- AlN, Li–vacancy complex (Li_Al–V_N), charge -2, spin 1/2, about Cs symmetry, nucleus: N with 4 Al at 1.88 to 1.90 Å, 1.9 Å from the atom with the most spin: HSE ¹⁴N isotropic hyperfine coupling constant 17.5 MHz, ¹⁴N anisotropic hyperfine constant b (A∥ = a + 2b) 1.50 MHz, spin-up minus spin-down electron count in the atom's Voronoi cell 0.034 electrons, s-orbital spin population in the atom's PAW sphere 0.006 electrons, PAW-sphere p spin population of the atom 0.018 electrons
- ZnSe (F-43m) with Li on 6.25% of the Zn sites (1.4×10²¹ cm⁻³), periodic array of neutral dopants, at the undoped r2SCAN lattice, no spin-orbit coupling: TASK on r2SCAN geometries (remark: not checked against measurements) E_V − E_F 0.208 eV, conduction band minimum relative to the Fermi level 3.167 eV
- corundum (Al2O3), Ga–O complex (Ga_Al–O_i), charge state +1, total spin 1/2, approximate point group C1: DD-PBE0 on HSE06 geometries N↑ − N↓ summed over all Al atoms 0.00 electrons, N↑ − N↓ summed over all Ga atoms 0.00 electrons, N↑ − N↓ summed over all O atoms 1.01 electrons
- the reaction CH3CH2OH* + F* → CH3CH2O* + HF* on Ru(0001) precovered with 11.8 F per nm², 1.02 nm² cell: harmonic transition-state theory on optB88-vdW//rev-vdW-DF2 (remark: the same calculation in rev-vdW-DF2 missed its lab check on clean surfaces' barriers; an adsorbed state may be short-lived) log10 k_b (s⁻¹ per site, unit coverages) at 300 °C 2.4
- the reaction BH3* → BH2* + H* on Mo(321) precovered with 10.8 F per nm², 1.11 nm² cell: harmonic transition-state theory on rev-vdW-DF2 (remark: this method missed its lab check on clean surfaces' barriers; the layer rearranges into a higher form than its reference, and a lower one may exist) log10 of the forward rate coefficient in s⁻¹ at 200 °C 11.0, log10 of the forward rate coefficient in s⁻¹ at 300 °C 11.4, log10 of the forward rate coefficient in s⁻¹ at 400 °C 11.7
- gaseous ZrF3(NH2), name: amidotrifluorozirconium: binary-encounter-Bethe (BEB) theory on G0W0 levels//ωB97X-D3(BJ) (remark: not checked against measurements) Maxwell-averaged electron ionisation rate coefficient ⟨σv⟩ at T_e = 2 eV 9.3e-17 m³/s, Maxwell-averaged electron ionisation rate coefficient ⟨σv⟩ at T_e = 3 eV 9.8e-16 m³/s, Maxwell-averaged electron ionisation rate coefficient ⟨σv⟩ at T_e = 5 eV 8.2e-15 m³/s, Maxwell-averaged electron ionisation rate coefficient ⟨σv⟩ at T_e = 10 eV 5.2e-14 m³/s
- ZrSi2 [Cmcm], Mo diffusion via vacancies, on Zr's site, paired with a Zr vacancy, axes c < a < b: r²SCAN (remark: this method missed its lab check; an upper bound) activation energy of diffusion at a fixed vacancy concentration 4.26 eV
- MoBr4 + SiHCl3 → Mo(SiCl3)Br3 + HBr (silylation, gas phase): transition-state theory with Eckart tunneling on PW6B95-D3(BJ)//ωB97X-D3(BJ) (ωB97X-V for some structures) (remark: not checked against measurements) common logarithm of the high-pressure limiting rate coefficient in cm³ molecule⁻¹ s⁻¹ at 100 °C -33.2, common logarithm of the high-pressure limiting rate coefficient in cm³ molecule⁻¹ s⁻¹ at 200 °C -29.2, common logarithm of the high-pressure limiting rate coefficient in cm³ molecule⁻¹ s⁻¹ at 300 °C -26.6, common logarithm of the high-pressure limiting rate coefficient in cm³ molecule⁻¹ s⁻¹ at 400 °C -24.7
- Ge, Si–Si complex (Si_Ge–Si_Ge), at the measured lattice, charge 0, D3d symmetry, atom: the other of the defect's two Si, with 1 Si and 3 Ge as neighbours: r²SCAN maximum eigenvalue of the atom's 3×3 on-site Hessian block (all other atoms frozen) 12.8 eV/Å², second-largest eigenvalue of the single-atom Hessian (all other atoms frozen) 12.2 eV/Å², minimum principal value of the onsite force-constant tensor Φ_ii (all other atoms clamped) 12.2 eV/Å²
- gas-phase ion-pair formation e⁻ + GeMe3(OMe) → GeMe3⁺ + OCH3⁻ + e⁻: CCSD(T)//ωB97X-D3(BJ) (remark: not checked against measurements) thermochemical onset at 0 K 8.92 eV
- amorphous Ga-Zn oxide (Ga:Zn = 2:1), random atom, defect-free: LAK ΔSCF on r2SCAN geometries (remark: not checked against measurements; a learned potential made the glass) Ga 2p core-level shift (CLS) averaged over 16 sites and referenced to the mean Ga binding energy in the defect-free film -0.05 eV, XPS binding-energy shift of Ga 2p from the gallium average in the defect-free film (lowest value among 16 sites) -0.50 eV, XPS binding-energy shift of Ga 2p from the gallium average in the defect-free film (highest value among 16 sites) 0.31 eV, 1σ of the Ga 2p CLS (N = 16 sites) 0.22 eV, O 1s core-level shift (CLS) averaged over 64 sites and referenced to the mean O binding energy in the defect-free film 0.04 eV, XPS binding-energy shift of O 1s from the oxygen average in the defect-free film (lowest value among 64 sites) -1.07 eV
- a Si dangling bond (backed by two C and one N) with P in place of the Si near the interface of nitrided SiO2 on 4H-SiC(11-20), 0.7 Å into the 4H-SiC from interface 1: HSE (remark: one site in one model) total spin moment in charge state +2 0.00 μ_B, length of the shortest bond formed by the P atom, with N, charge state +2 1.614 angstrom, IAO partial charge on P (charge state +2) 1.41 e
- MoO2Br2* dissociation into MoO2Br* and Br* on the Si-terminated (112) surface of tetragonal MoSi2 with 12.1 preadsorbed O atoms per nm², periodic surface cell of 1.24 square nanometres: r2SCAN+rVV10//rev-vdW-DF2 (remark: this method puts whole depositions too far uphill; the surface itself rearranges; the layer rearranges into a higher form than its reference, and a lower one may exist; it may split as it lands; the layer has a lower arrangement that the search missed; may include a further rebuilding of the surface) reaction energy for separately adsorbed reactants and products -0.09 eV
- amorphous Si3N4 with 4.3 F and 4.3 NH per nm², band of the N-H stretch of hydrogen-bonded NH bonded to two Si (2 modes per cell), slab model with a cell area of 1.2 nm²: r2SCAN+rVV10 (remark: one small patch, and a learned potential made the glass) average bond length for the stretching mode 1.014 angstrom, Cartesian force constant of the bonded pair projected onto the bond axis 41.3 eV/Å², H···F hydrogen-bond length 2.19 angstrom
- reduced-density amorphous InGaZnO4 (ρ = 5.53 g cm⁻³), O vacancy with one H 2.1 Å away (charge 0; as H on metal; the missing O was bonded to 2 In and 1 Zn; the metals nearest to the vacant site are In at 2.1 Å, In at 2.1 Å, Zn at 2.4 Å, Zn at 3.6 Å and Zn at 3.6 Å): HSE (remark: not checked against measurements; a learned potential made the glass; the structure isn't a minimum in HSE06; it may ionize in a larger cell) energy of charge state q minus the mean energy of states q−1 and q+1 (q is never stable when positive) 1.26 eV
- BCC Mo (001)/HCP Ru (10-10) heterostructure, bottom-to-top order, 7:6 surface-cell match, maximum strain 1.5%, 11° twist between close-packed rows of successive crystals: r²SCAN (remark: an idealized interface; the two crystals' first layers interlock; a lower structure may exist) interlayer spacing at the Mo (bottom)/Ru (top) interface 0.20 angstrom
- α-cristobalite SiO2(101) surface with 4.9 single silanol groups/nm², reaction O-InMe2* + H → O-InMe* + CH4 (ligand's removal by a hydrogen atom; following O-H* + InMe3 → O-InMe2* + CH4; the grafted In is bonded to one O and one OH of the surface), computational cell spanning 1.63 nm^2: RPBE//r2SCAN+rVV10 (remark: not checked against measurements; a lower path may exist) transition-state energy relative to the separated reactants -0.18 eV, back-reaction barrier from the surface-bound products 1.87 eV, overall kinetic barrier (largest E_later − E_earlier over all pairs of states, counting desorption) 0.21 eV
- o-HfO2 [Pca2_1], La–Ta complex (La_Hf–Ta_Hf), charge +1, spin 1/2, about C1 symmetry, nucleus: La with 8 O at 2.29 to 2.91 Å, part of the defect, 2.31 Å from the atom with the most spin: DD-PBE0 on HSE06 geometries (remark: a lower, rearranged state exists; the electron may be partly the host's own) spin-up minus spin-down electron count in the atom's Voronoi cell 0.032 electrons
- amorphous indium zinc oxide with an atomic In:Zn ratio of 1:2, Zn atom (bonded to 4 O; 2.42 Å from the defect) at interstitial H (charge -1; as a hydroxyl; nearest metals Zn at 2.4 Å, Zn at 2.4 Å, Zn at 2.4 Å, Zn at 2.4 Å and In at 2.5 Å): r²SCAN (remark: such values missed their lab check; a learned potential made the glass; it may ionize in a larger cell; metals trap two of the electrons, and in HSE06 such forms are almost never as stable as charge +1) QCC C_Q for Zn-67 19.0 MHz, electric field gradient asymmetry parameter 0.58
- initially bare cubic TaN(100), then modified (added O: 10.4 per nm²), recoil ejection of O from the surface, 9.677 eV O recoil perpendicular to and away from the surface, outermost site, 2 O–Ta surface bonds, cell area 0.77 nm², 0 K, one run: r2SCAN molecular dynamics O rise (t = 5.14 fs) 0.54 angstrom, O rise (t = 11.28 fs) 1.06 angstrom, O rise (t = 19.58 fs) 1.58 angstrom, O rise (t = 30.57 fs) 2.08 angstrom, O rise (t = 44.23 fs) 2.56 angstrom, O rise (t = 60.1 fs) 3.02 angstrom
- clean Pt(111), N atom (in N2; bonded to N) of reacted N2O (split into N2 (on Pt) and O (on Pt)), surface coverage 0.94 nm⁻²: PBEsol ΔSCF on r2SCAN+rVV10 geometries (remark: not checked against measurements; other products may be lower) core-level N 1s binding-energy shift (relative to N bonded to N and O in gaseous N2O, after adding the adsorbate-free surface's work function) -7.20 eV
- Al_4/1T-HfS2 (monolayer), best structure from the search, no reaction with the substrate: HSE06+D3(BJ)//r2SCAN+rVV10 (remark: the same calculation in r2SCAN+rVV10 missed its lab check) cluster binding energy per atom with respect to atoms in vacuum (> 0 if bound) 2.48 eV, fragmentation energy into adsorbed clusters of 2 and 2 atoms 0.52 eV
- gas-phase Al(N(CH3)2)3 + F -> Al(CH3NCH2)(N(CH3)2)2 + HF: PBE0-D3(BJ)//ωB97X-D3(BJ) enthalpy change from reactants to products at 298 K -184.6 kJ mol⁻¹
- amorphous In-Ga-Zn-O (In:Ga:Zn = 1:3:6), Ga atom (bonded to 4 O at 1.83 to 1.89 Å), defect-free quenched configuration #7: r²SCAN (remark: such values missed their lab check; a learned potential made the glass) nuclear quadrupole coupling constant C_Q of ⁷¹Ga 8.5 MHz, electric field gradient asymmetry parameter 0.84